Calculated properties

We ran r2SCAN on interstitial K at the Lomer edge dislocation in Si (#227) (Burgers vector 1/2⟨110⟩, line along ⟨110⟩, glide plane (001), core structure: 5/7 ring, one defect per 15.4 Å of line) (remark: the crystal between the cell's cores is strongly sheared) and found that its nearest-neighbour distance of K in the bulk, charge state +1 is 2.59 Å and its Lowdin charge of K, bulk defect in charge state +1 is 0.85 e.

When perovskite-type SrTiO3 in which lanthanum replaces 1 of the strontium atoms and aluminum replaces 1 of the titanium atoms in 4 formula units (energetically most favorable arrangement found, (110) epilayer at +2% biaxial strain, P1 space group, pseudocubic frame with a ≤ b) is calculated with PBEsol (remark: not checked against measurements; functionals disagree on how polar it is; for one orientation of the dopants; omits the quantum motion that keeps real SrTiO3 non-polar; includes local shifts around the defects), the site-averaged Ti polar displacement δ_a is 0.021 Å, the average polar displacement of Ti along b is 0.052 Å and the average polar displacement of Ti along c is 0.005 Å.